Computed values

LaHfAu2Ga2 [P-6m2], (11-20) surface, 4.4 Å film; DFT (PBEsol); WF: 4.18 eV
chalcopyrite AgAlTe2, Ta_{Al}, 1/8 substitution; N12 (remark: doubtful: it includes the strain energy of another functional's geometry); energy of substitution: 2.80 eV
InSnSe3 [P-31m], sheet, thickness of 2 layers; HSE06+D3; mean distance to the closest neighbouring atom: 2.593 Å; z_max − z_min of the atomic positions: 10.75 Å; mean interlayer distance: 7.154 Å
ordered CdS0.2Te0.8 [Cm], Tl_{Cd} (site 1 of 5), 1/15 substitution; DFT (PBEsol) (remark: doubtful); energy of substitution: 1.12 eV
NbGe2 [P6422], (0001) surface, 6.8 Å film; r²SCAN+SOC; WF: 4.32 eV
ZrInAl2 [I-4m2], neutral In_{Zr}, 36-atom simulation cell, with respect to the elemental phases; DFT (PBEsol); defect formation energy: 3.09 eV
Ca2SnO4 [Imma], vanadium at the Sn position, 1/4 substitution; DFT-LDA (remark: doubtful: it includes the strain energy of another functional's geometry); energy of substitution: -2.01 eV
TiNi2CuAl2 [Amm2]; DFT (PBEsol); mean density of states in a window of roughly ±0.4 eV centred on E_F: 0.687 states/eV per atom
Ti2MoPd [Fm-3m], (110) surface plane, 4.4-Å-thick slab; EV93; mean density of states in a window of roughly ±0.2 eV centred on E_F: 0.804 states/eV per atom
MgLa14Bi [P4/mmm]; DFT (PBEsol); mean density of states in a window of roughly ±0.4 eV centred on E_F: 1.358 states/eV per atom
ZrAu2Ga [Fm-3m], (110) surface plane, 11.6-Å-thick slab; r²SCAN+rVV10+SOC; WF: 4.70 eV
Zr3C2O [C2/m], (010) surface plane, 14.7-Å-thick slab; DFT (r2SCAN); WF: 2.56 eV